First-principles data

[ωB97M-V//ωB97X-D3(BJ)] PBr2 + Br⁻ channel of DEA to gaseous PBr3 (remark: not checked against measurements): 0 K thermochemical threshold energy = -0.70 eV
[binary-encounter-Bethe (BEB) theory on Hartree-Fock orbitals with an ωB97M-V threshold] gaseous WOCl, name: chlorooxotungsten (remark: not checked against measurements; Hartree-Fock's electronic state may differ from DFT's): electron collisional ionisation rate coefficient in a Maxwellian plasma with kT_e = 2 eV = 2.1e-16 m³/s, electron collisional ionisation rate coefficient in a Maxwellian plasma with kT_e = 3 eV = 1.7e-15 m³/s, electron collisional ionisation rate coefficient in a Maxwellian plasma with kT_e = 5 eV = 1.2e-14 m³/s, electron collisional ionisation rate coefficient in a Maxwellian plasma with kT_e = 10 eV = 6.1e-14 m³/s
[r²SCAN-D4//ωB97X-D3(BJ)] gas-phase dissociation ZrCl4(thf) → ZrCl3(thf) + Cl, thf: tetrahydrofuran (remark: not checked against measurements): bond dissociation energy (BDE) at 0 K = 4.80 eV
[DFT (r2SCAN)] cubic ZnS, Na-H pair (Na_Zn–H_i), charge 0, C3v symmetry, local vibrational mode: the 5th highest of 8, 2-fold degenerate, in a phonon gap: mode KE fraction on one Zn at 2.81 Å from defect Na (3rd highest of 3 values) = 0.04